Within HSE06, the Ga–H complex (Ga_Sn–H_i) in rutile SnO2 (charge +1, spin 1/2, about C1 symmetry, nucleus: Sn with 6 O at 2.00 to 2.18 Å, 2.18 Å from the atom with the most spin) (remark: the isotropic part lacks core polarization) is found to have a smallest-magnitude principal value of the ¹¹⁹Sn hyperfine tensor of 107 MHz, a ¹¹⁹Sn HFC tensor principal value (second largest in magnitude) of 110 MHz and a principal ¹¹⁹Sn hyperfine coupling constant of largest magnitude of 123 MHz.